Simulation summary

r²SCAN run on orthorhombic bismuth metasilicate (Cmc2_1) finished: elastic constant C44 = 48.3 GPa, elastic constant C55 = 43.6 GPa, elastic constant C66 = 62.2 GPa